We ran PBEsol+DMFT on the (110) surface of Co2PtNiAl2 (space group P4mm) (5.9 Å film) and found that its largest local d moment surviving at long times in the paramagnet is 1.198 Bohr magnetons, its max. d-shell μ_inst is 1.694 Bohr magnetons and its mass enhancement factor is 2.433.
We ran r²SCAN on Y2Si3 (space group C2/m) and found that its lattice parameter a is 7.145 Å, its unit-cell parameter b is 8.496 Å, its c-axis lattice parameter is 3.908 Å, its mass density is 4.383 g cm⁻³, its mean nearest-neighbour (NN) spacing is 2.681 Å and its Si–neighbour distance averaged over the 8 closest atoms is 2.829 Å.
We ran PBEsol+DMFT on IrPdGe2 (space group Pmn21) and found that its theoretical energy gap is 0.0 eV.
When Ru2CoCu2Al5 (space group P4mm) is calculated with PBEsol, the electronic density of states near the Fermi level (within about 0.4 eV) is 0.431 states/eV per atom, the spin polarisation in the vicinity of the Fermi level is 0.46 % and the max. atomic spin moment m_s is 0.227 Bohr magnetons.
When the (10-11) facet of CaMg3 (space group P63/mmc) (d_slab = 3.9 Å) is calculated with r²SCAN, the mean nearest-neighbour (NN) spacing is 3.109 Å, the slab thickness d between the centres of the outermost atoms is 2.673 Å and the shortest interatomic contact is 2.976 Å.
We ran SevenNet-l3i5 (machine-learned potential) on YGa3Cu4O8 (space group C2/m) and found that its polycrystalline transverse sound velocity is 2.824 km s⁻¹ and its Debye temperature Θ_D from the average sound velocity is 408.7 K.
We ran r²SCAN on the (001) surface of IrIn2O6 (space group P42/mnm) (9.8 Å film) and found that its max. atomic spin moment m_s is 1.255 Bohr magnetons, its electronic density of states near the Fermi level (within about 0.2 eV) is 0.166 states/eV per atom and its spin polarisation in the vicinity of the Fermi level is -22.02 %.
When Sn substituting for Nb in NbVO5 (space group C2/m) (1 in 6) is calculated with HSE06+D3(BJ) (remark: doubtful: it includes the strain energy of another functional's geometry), the substitution energy E_sub is 5.8 eV.
When MnPt2Ag (space group P2/m) is calculated with r²SCAN, the electronic density of states near the Fermi level (within about 0.4 eV) is 0.469 states/eV per atom and the max. atomic spin moment m_s is 4.082 Bohr magnetons.
When a neutral Se-on-Mg antisite (site 1 of 3) in Mg3S2Se (space group Cc) (48-atom cell, from the pure elements) is calculated with r2SCAN+rVV10, the defect formation energy is 5.0 eV.
When a film with its surfaces parallel to the (110) planes of Ca2Pd2In3 (slab thickness of about 8 Å, indexed in the ordered cell, Ca atoms nearest the surface replaced with Ba) is calculated with BEEF-vdW (remark: doubtful), the electronic density of states near the Fermi level (within about 0.2 eV) is 0.574 states/eV per atom.
We ran r²SCAN on the (110) facet of Ti2Nb3N5 (space group I4/mmm) (d_slab = 8.6 Å) and found that its electronic density of states near the Fermi level (within about 0.2 eV) is 0.397 states/eV per atom.
When Pb substituting for Ti in Ti2Te (space group I4/mmm) (1 in 18) is calculated with r2SCAN+SOC, the electronic density of states near the Fermi level (within about 0.4 eV) is 0.874 states/eV per atom.
We ran LDA on Cr23C6 (space group Fm-3m) and found that its electronic density of states near the Fermi level (within about 0.4 eV) is 0.871 states/eV per atom.
When a neutral missing zinc atom in Ni9Zn2Sb (space group P4/mmm) (48-atom supercell, elemental reference states) is calculated with MACE-MPA-0 (machine-learned potential), the defect formation energy is 2.3 eV.
When a two-dimensional structure of ScBi2SbTe6 (space group Pm) (1L nanosheet) is calculated with LDA, the direction-averaged hole mass m_h (harmonic mean) is 0.573 m0.
When the (010) facet of Ti2WCu4Al (space group P21/m) (d_slab = 8.4 Å) is calculated with AM05 (remark: doubtful: it includes the strain energy of another functional's geometry), the surface formation energy is 2.3 J/m².
We ran PBEsol on Sn3Ge2SiC2 (space group Pm) and found that its electronic density of states near the Fermi level (within about 0.4 eV) is 0.269 states/eV per atom.
We ran PBEsol on the (101) facet of VSn2 (space group I4/mcm) (d_slab = 4.1 Å) and found that its work function φ is 4.3 eV.
We ran PBEsol on the (110) facet of Y2AuZn (space group Fm-3m) (d_slab = 7.5 Å) and found that its surface formation energy is 1.1 J/m².
We ran PBEsol on a neutral missing oxygen atom in Sr2TiCrO6 (space group Fm-3m) (40-atom supercell, elemental reference states) and found that its defect formation energy is 3.7 eV.
When Bi substituting for Te in TaWS2Te2 (space group P-6m2) (1 in 8) is calculated with optB88-vdW, the electronic density of states near the Fermi level (within about 0.4 eV) is 0.516 states/eV per atom.
We ran revPBE0 on a neutral Se vacancy (next to 1 Cd, 1 Hg and 2 Zn) in Cd3HgZn2Se6 (space group Cm) (36-atom cell) and found that its theoretical largest gap near E_F is 2.721 eV and its theoretical HOMO-LUMO energy gap ΔE_HL is 2.721 eV.
When Zn substituting for Al (site 1 of 2) in Ga3Al4P7 (space group Imm2) (1 in 8) is calculated with r²SCAN, the substitution energy E_sub is 1.7 eV.
We ran vdW-DF-cx on antimony substituting for germanium (site 4 of 9) in Ge9Si (space group Cm) (1 out of 45) and found that its theoretical HOMO-LUMO energy gap ΔE_HL is 0.000 eV.
When Sc8Cu8PO15 (space group P3m1) is calculated with r²SCAN, the theoretical largest gap near E_F is 1.883 eV and the theoretical HOMO-LUMO energy gap ΔE_HL is 0.000 eV.
We ran r²SCAN on Ni2BiSbAs2 (space group P21) and found that its theoretical energy gap is 0.0 eV.
We ran HSE06 on the (110) facet of Ta3NbMo2 (space group P4/mmm) (d_slab = 6.8 Å) and found that its theoretical energy gap is 0.0 eV.
When CaPtSi (space group Pnma) is calculated with SevenNet-l3i5 (machine-learned potential), the E_form is -1.0 eV/atom.
When the (11-20) facet of CdInPSe (space group R3m) (d_slab = 6.3 Å) is calculated with PBEsol, the CBM depth below vacuum is 4.3 eV.
We ran r²SCAN on a two-dimensional structure of PtSSe (space group Cm) (2-layer-thick film) (remark: doubtful) and found that its CBM depth below vacuum is 4.4 eV.
When a neutral palladium self-interstitial in Sr2PdIn2Sn4 (space group I4/mmm) (periodic cell with 36 atoms) is calculated with BEEF-vdW, the electronic density of states near the Fermi level (within about 0.4 eV) is 0.473 states/eV per atom.